crystal & space group & method & result \\
\hline
Li4SiO4 & #63 & DD-r²SCANH & computed band gap E_g 9.75 eV \\
PbNiPdF6 & #4 & r²SCAN+U & energetic preference for ferromagnetism over the lowest-lying alternative ordering -117 meV per magnetic atom \\